Simulation summary

amorphous InGaZnO4 of low density (4.75 g/cm³), Ga atom (neighbours O at 1.84, 1.87 and 1.92 Å; H at 1.60 Å; nearest metal Ga at 3.07 Å; 1.6 Å from the defect) at interstitial H (charge -1; as H on metal; nearest metals Ga at 1.6 Å, Zn at 2.1 Å, Ga at 3.2 Å, Zn at 3.4 Å and In at 3.7 Å); HSE06 on r2SCAN geometries (remark: such values missed their lab check; a learned potential made the glass; usually not the lowest form at this charge); nuclear quadrupole coupling constant C_Q of ⁷¹Ga: 15.1 MHz; asymmetry η_Q of the quadrupole coupling tensor: 0.74
bare Mo(110), reaction Ru(EtCp)2 → Ru(EtCp)* + EtCp* (Ru(EtCp)2 = bis(ethylcyclopentadienyl)ruthenium) at a full inhibitor layer of butanethiol (bound by BuSH → C4H9S* + ½ H2; 5.9 per nm²), 1.54 nm² cell, gas at 10 Pa; transition-state theory on r2SCAN+rVV10 (remark: not checked against measurements; from a constrained structure, not a true saddle; the final products' energy is unknown; the inhibitors move aside, over an unknown barrier; with estimated vibrations); log₁₀ of the net reaction rate per surface site (s⁻¹) at 150 °C, side reactions ignored: -91.0; log₁₀ of the net reaction rate per surface site (s⁻¹) at 250 °C, side reactions ignored: -73.9; log₁₀ of the net reaction rate per surface site (s⁻¹) at 350 °C, side reactions ignored: -62.2
monoclinic HfO2 (space group P21/c), interstitial C, net spin 1 μB at charge +3 and 0 μB at charge +2, in a metastable form at charge +3; HSE06 (remark: one charge is never the lowest (negative U); such values missed their lab check); emission FWHM at 0 K for electron capture in charge state +3: 0.64 eV
cation–anion co-doped tetragonal HfO2 (P42/nmc) with Y on 6.25% of cation sites and F on 3.12% of anion sites, stress-free, one quasi-random Hf30Y2O62F2 cell; r2SCAN+rVV10 (remark: the tetragonal cell is distorted, and is tetragonal only on average; the cell is held, and may deform if free; the atoms moved further after the cell was relaxed, which leaves some stress); effective polar optical phonon frequency: 216 cm⁻¹
hexagonal Ti2AlC (space group P6_3/mmc), glide on (0001) with slip vector 1/3[11-20], between atomic planes 2.28 Å apart; r2SCAN (remark: not checked against measurements); unstable stacking energy, atoms relaxed only perpendicular to the fault plane: 1517 mJ/m²; normalized displacement at the GSFE curve maximum, with atoms relaxed only normal to the fault plane: 0.5; τ_max (relaxed only along the normal): 15.04 GPa
O impurity at the (10-13) symmetric tilt boundary with [1-210] tilt axis in hexagonal close-packed Ru, one solute atom per 0.67 nm²; r2SCAN (remark: only its sign was checked against measurements; the host has moments that may be an artifact); change in ideal work of separation per segregant atom, Rice-Wang thermodynamic model, segregant at its most favourable site on either fracture surface (negative if embrittling): -3.25 eV; change in ideal work of separation per area, solute in its most stable free-surface site on either side: -0.78 J/m2
clean W(110), reaction MoCp2H2 → MoH(C5H5)2* + H* (MoCp2H2 = bis(cyclopentadienyl)dihydridomolybdenum) at a full inhibitor layer of aniline (bound by aniline → C6H6N* + ½ H2; 2.0 per nm²), 1.48 nm² cell, gas at 10 Pa; transition-state theory on optB88-vdW//r2SCAN+rVV10 (remark: not checked against measurements; a spectator ligand has slipped on or left its metal; assumes that the H is carried off; from a constrained structure, not a true saddle; with estimated vibrations); log₁₀ of the net reaction rate per surface site (s⁻¹) at 150 °C, side reactions ignored: -3.7; log₁₀ of the net reaction rate per surface site (s⁻¹) at 250 °C, side reactions ignored: -1.3; log₁₀ of the net reaction rate per surface site (s⁻¹) at 350 °C, side reactions ignored: -1.1
gaseous NiF(acac)⁻, anion of: (acetylacetonato)fluoronickel; ωB97M-V//ωB97X-D3(BJ); multiplicity of the most stable spin state: 2
BF3 adsorbed on amorphous SiO2 with 4.1 Si-CH3 per nm², coverage 0.69 per nm², reacted: split into BCH3F2 (with CH3 from the surface, unbound) and F (on Si), 1 B-F bond opened; rev-vdW-DF2//r2SCAN+rVV10 (remark: not checked against measurements; one small patch, and a learned potential made the glass; other products may be lower); reactive adsorption energy from the gas (negative if exothermic): -0.74 eV
gas-phase dissociative electron attachment e⁻ + HfCp(OMe)3 → HfCp(OMe)2 + OCH3⁻; PBE0-D3(BJ)//ωB97X-D3(BJ) (remark: not checked against measurements); 0 K thermochemical threshold energy: 3.27 eV
homogeneous gas reaction TiCl4 + SiCl3 → TiCl3 + SiCl4 (abstraction route); ωB97M-V//ωB97X-D3(BJ); Eckart tunnelling factor κ at 100 °C for the highest TS: 1; Eckart tunnelling factor κ at 200 °C for the highest TS: 1; Eckart tunnelling factor κ at 300 °C for the highest TS: 1; Eckart tunnelling factor κ at 400 °C for the highest TS: 1
D019 Mg3Sn, r2SCAN structure; r2SCAN+SOC; Fermi velocity averaged over the Fermi surface: 8.89 ×10⁵ m/s
an isolated pair of neutral Mn and Zn atoms, lowest electronic state found; scalar-relativistic r2SCAN; HOMO level at 0.6 Å separation: -4.32 eV; HOMO level at 0.7 Å separation: -4.44 eV; HOMO level at 0.8 Å separation: -4.57 eV; HOMO level at 0.9 Å separation: -4.39 eV; HOMO level at 1 Å separation: -3.56 eV; HOMO level at 1.1 Å separation: -3.95 eV
CH2CHOH_ads on copper (111); RPBE//rev-vdW-DF2 (remark: the same calculation in rev-vdW-DF2 missed its lab check); adsorption energy (negative values indicate binding): 0.23 eV; formation energy referenced to gas-phase CH4, H2O and H2: 3.39 eV
Si(nPr)Cl3 adsorbed on bare monoclinic WO3(001), coverage 0.92 per nm², intact; ωB97M-V//r2SCAN+rVV10 (remark: not checked against measurements; at best metastable, as a reacted form is lower in r2SCAN+rVV10); E_ads (negative for stable adsorption): -0.91 eV
amorphous Si3N4 with 4.3 NH2 and 4.3 NH per nm², H2O adsorbed on a full inhibitor layer of trichloro(propyl)silane (bound by Si(nPr)Cl3 + H* → SiC3H7Cl2* + HCl; 2.6 per nm²), 1.16 nm² cell; transition-state theory on ωB97M-V//r2SCAN+rVV10 (remark: r2SCAN+rVV10 missed its lab check on layers' densities and losses; one patch of a glass that a learned potential made; the slab has a lower form); Arrhenius activation energy E_a,des for desorption of the intact molecule, T = 250 °C: 0.25 eV; log10(k_des/s⁻¹) for molecular desorption at 150 °C: 12.0; log10(k_des/s⁻¹) for molecular desorption at 250 °C: 12.6; log10(k_des/s⁻¹) for molecular desorption at 350 °C: 12.9
copper–platinum neutral-atom pair in isolation, lowest electronic state found, spin-unrestricted; scalar-relativistic r2SCAN; number of unpaired electrons (n_α − n_β) at r = 0.35 Å: 1; number of unpaired electrons (n_α − n_β) at r = 0.4 Å: 1; number of unpaired electrons (n_α − n_β) at r = 0.45 Å: 1; number of unpaired electrons (n_α − n_β) at r = 0.5 Å: 1; number of unpaired electrons (n_α − n_β) at r = 0.6 Å: 1; number of unpaired electrons (n_α − n_β) at r = 0.7 Å: 1
otherwise H-covered Si(001)-2×1, band of the scissor of GeH2 bonded to two Si (one mode per cell) at the reacting site before the step Cl* + H* → HCl(g) (with one atom from each of two neighbouring top atoms that aren't dimerised (GeH-Cl and GeH-H); each site atom also has an outer H), 2.4 nm² cell; rev-vdW-DF2; harmonic wavenumber: 807 cm⁻¹
adsorbed TaCl4 on ε-TaN(10-11) (N termination); detailed balance with unit sticking on optB88-vdW//rev-vdW-DF2 (remark: the same calculation in rev-vdW-DF2 missed its lab check on binding energies); common logarithm of the desorption rate coefficient k_des in s⁻¹ at 200 °C: -35.6; common logarithm of the desorption rate coefficient k_des in s⁻¹ at 300 °C: -26.2; common logarithm of the desorption rate coefficient k_des in s⁻¹ at 400 °C: -19.7
loss of one F atom from adsorbed AlF3 to the surface, forming AlF2* and F*, on Al-terminated RuAl(100); RPBE//rev-vdW-DF2; activation energy (E_a) relative to the adsorbed reactant state: 1.15 eV; apparent activation energy relative to the gas-phase reactant: -0.99 eV
hydroxylated wurtzite ZnO(0001), with 5.6 bridging OH per nm², 1.08 nm² cell; HSE06//r2SCAN+rVV10 (remark: the polar slab has an unscreened field); vacuum-referenced valence-band maximum (VBM) of the slab: -5.00 eV; vacuum-aligned CBM energy of the slab: -2.15 eV
gaseous Mo(HCOO)(OH)Cl2; ωB97M-V//ωB97X-D3(BJ); lowest-energy spin multiplicity: 3
gas-phase reaction Ir(MeCp)(cod) → Ir(cod) + MeCp, cod: 1,5-cyclooctadiene; a collision-limit estimate on PBE0-D3(BJ) (remark: not checked against measurements); log10 of an upper bound on the high-pressure rate constant in s⁻¹ at 200 °C: -29.8; log10 of an upper bound on the high-pressure rate constant in s⁻¹ at 300 °C: -20.9; log10 of an upper bound on the high-pressure rate constant in s⁻¹ at 400 °C: -14.7
amorphous MoO3 with 4.1 OH/nm² (model of the native oxide on Mo), reaction O-H* + HfCp(OMe)3 → O-Hf(C5H5)(OMe)2* + MeOH (HfCp(OMe)3 = (cyclopentadienyl)trimethoxohafnium), 1.46 nm² cell, gas at 10 Pa; transition-state theory on r2SCAN+rVV10 (remark: this method missed its lab check on sticking probabilities; an upper limit; from a constrained structure, not a true saddle; one patch of a glass that a learned potential made; with estimated vibrations); log10 of the reaction probability per impingement at T = 250 °C: 0.0
amorphous indium gallium oxide with an atomic In:Ga ratio of 1:1, O atom (bonded to 3 Ga; 2.58 Å from the defect) at an O vacancy (charge 0; the missing O was bonded to 1 In and 2 Ga; nearest metals Ga at 1.6 Å, In at 1.6 Å, Ga at 2.7 Å, Ga at 3.0 Å and In at 3.2 Å); r2SCAN (remark: such values missed their lab check; a learned potential made the glass); electric quadrupole coupling constant C_Q of the O-17 nucleus: 4.69 MHz; asymmetry η_Q of the quadrupole coupling tensor: 0.47